Computed values

Crystal  Symmetry  Case  Method  Result  expt.
AgIn2MnTe4  I-42m  +1.5% biaxial strain in the (001) plane  PBEsol  density of states within about 0.2 eV of the Fermi level 0.355 states/eV per atom; spin polarisation near the Fermi level -72.99 %; largest spin moment on one atom 3.950 μB; energy relative to the unstrained cell 1.310 meV/atom; mean in-plane stress, positive in tension 0.419 GPa  -
Hf3S4SeTe  P3m1  -0.8% biaxial strain in the (0001) plane  r2SCAN+D3(BJ)  density of states within about 0.2 eV of the Fermi level 0.178 states/eV per atom; energy relative to the unstrained cell 1.340 meV/atom; mean in-plane stress, positive in tension -1.082 GPa  -
NiPdPt5Si2  I-4m2  -  rMS-RPBEl  density of states within about 0.2 eV of the Fermi level 0.673 states/eV per atom  -
Co7Fe  Imm2  -  MACE-MPA-0 (machine-learned potential)  volume 11 Å³ per atom  -
MnNiTe  R3m  on the lattice of MnPdTe  HSE06  largest spin moment on one atom 4.410 μB  -
Co3Pd  P-6m2  no spin  MS0  volume 11 Å³ per atom  -
BCo6Hf2  Fm-3m  +0.75% biaxial strain in the (001) plane  SCAN  density of states within about 0.2 eV of the Fermi level 0.265 states/eV per atom; spin polarisation near the Fermi level -86.57 %; largest spin moment on one atom 0.781 μB  -
L10 FeNi  -  +2.4% uniaxial strain along [001]  PBEsol  density of states within about 0.2 eV of the Fermi level 0.641 states/eV per atom; mean Fermi velocity 4.469 10⁵ m/s; spin polarisation near the Fermi level -30.37 %; largest spin moment on one atom 2.535 μB; energy relative to the unstrained cell 3.967 meV/atom; uniaxial stress, positive in tension 4.958 GPa  unstrained Fe0.5Ni0.5 (alloy, Fm-3m): ordered moment 2.6 μB (for Fe, neutron diffraction and magnetometry)
Al2CuIr  Cmme  at 6 GPa  HSE06  calculated band gap 0.0 eV  -
BaCs2Pb2Te4  C2/m  +2.4% shear strain between [001] and [010]  HSE06  calculated band gap 1.4 eV  -
N2TeZr2  Immm  +1% biaxial strain in the (001) plane  SOGGA11  onset of strong absorption (10 per μm) 2.327 eV; reflectance at 589 nm 35.01 %; refractive index at 589 nm 3.890; extinction coefficient at 589 nm 0.174; refractive index at 193 nm 2.249; extinction coefficient at 193 nm 1.620  -
CuNi6Ru  P4/mmm  -  r2SCAN+rVV10  net magnetic moment 0.7 μB per atom  -